Computed values

According to HISS, a water interstitial (H2O or 2 OH) in a-InGaZnO4 (low density, 5.24 g cm⁻³) (at a site beside a void where it rests at charge 0 as two hydroxyls, with O bonded to Zn at 2.04 Å, In at 2.15 Å, In at 2.61 Å, and O bonded to Zn at 1.90 Å, Zn at 2.00 Å, Fermi level at the conduction band minimum, against water vapour) (remark: a learned potential made the glass; not checked against measurements, and a related check on crystals missed; without dispersion; one site in one model) has an E_form, charge state 0 of -1.38 eV.